Simulation summary

Crystal	Space group	Case	Functional	Result
Ba2CaRuO6	Fm-3m	(110) surface, ending in 2 O over Ba2CaRuO2	r2SCAN meta-GGA	on-site magnetic moment μ of the outermost Ru atoms 0.65 μ_B
Sc4Ir2Cu	R-3m	(10-11) surface, ending in Sc over Ir, Sc and Cu	r2SCAN meta-GGA	surface energy 1.72 J/m^2